DFT results

r²SCAN+rVV10 gives the etch step (*N)2(*NH)Si(CH3) + HF(g) + H2O(g) → (*N)2(*NH)SiF + CH4(g) + H2O(g) (HF replacing CH3, with H2O as the proton's relay) on (0001) surface of β-Si3N4 terminated by NH2 (6.0 nm⁻²) and NH (6.0 nm⁻²) (in-plane cell area of 1.50 nm²) a Δμ per cell along the outward normal (final minus initial surface, any gaseous product removed) of -0.17 e Å. r²SCAN + defect scattering theory gives Co on Al's site in Al3Sc in Pm-3m (remark: not checked against measurements; may not be converged with the cell's size; it's magnetic in only some functionals) a dρ_0/dc (c → 0) of 15.9 μΩ cm per at.%.